First-principles data

With DFT (LDA), we obtain for a two-dimensional structure of TiSn3S7Se [#8] (1 monolayer) an electron affinity of 6.22 eV.
With HSE03, we obtain for the (11-20) face of ordered Hg0.5Zn0.5Se [#156] (film thickness 8.3 Å) an electron affinity of 4.14 eV.